First-principles data

Task: estimate the r²SCAN+rVV10 result for a single Mo adatom on Cu(111) with Pb in a quarter of its top layer (remark: the adatom is metastable, as it's lower once it enters or rearranges the surface; functionals disagree on its spin; the added element's arrangement is assumed).
Answer: adatom–Cu bond length (shortest) at the most stable site 2.58 angstrom, zad − z_top(clean) at the lowest-energy site 1.04 angstrom, QTAIM (Bader) charge at the minimum-energy site 0.37 e and absolute value of the Hirshfeld-projected spin moment on the adatom, most stable site 3.38 μB